First-principles data

Q: What does PET-OMAD-S (machine-learned potential) give for TiRu2IrAl2 in Cmmm?
A: The heat of formation is -0.84 eV/atom.

Task: estimate the r2SCAN+rVV10 result for CdPtAgAu5 in Immm (remark: doubtful: it includes the strain energy of another functional's geometry).
Answer: heat of formation -0.08 eV/atom

Q: What does r2SCAN meta-GGA give for Cs2AgRhCl6 in P-3m1?
A: The heat of formation is -1.45 eV/atom.

Q: What does r2SCAN meta-GGA give for Zn4S2SeTe in R3m?
A: The heat of formation is -0.80 eV/atom.

Q: What does PET-MAD-S 1.6 (machine-learned potential) give for Pb2BiSbSe5 in Cm?
A: The heat of formation is -0.46 eV/atom.

Task: estimate the DFT (PBEsol) result for BeZnSi2P4 in I-4.
Answer: heat of formation -0.34 eV/atom

Task: estimate the r2SCAN meta-GGA result for TlAlPAs in R3m.
Answer: heat of formation -0.25 eV/atom

Q: What does TM give for Rb3ClBr2 in P-3m1?
A: The heat of formation is -1.98 eV/atom.

Task: estimate the SCAN+rVV10 result for AgBiS in Pnma (remark: doubtful: it includes the strain energy of another functional's geometry).
Answer: heat of formation -0.05 eV/atom

Task: estimate the PBEsol+SOC result for V2Cu3Zn in P4/mmm (remark: doubtful: it includes the strain energy of another functional's geometry).
Answer: heat of formation 0.06 eV/atom

Task: estimate the SCAN result for Ag4HF3 in Pm-3m (remark: doubtful: it includes the strain energy of another functional's geometry).
Answer: heat of formation -0.67 eV/atom

Task: estimate the HSE06 hybrid DFT result for Al4NP3 in P3m1 (remark: doubtful: it includes the strain energy of another functional's geometry).
Answer: heat of formation -0.67 eV/atom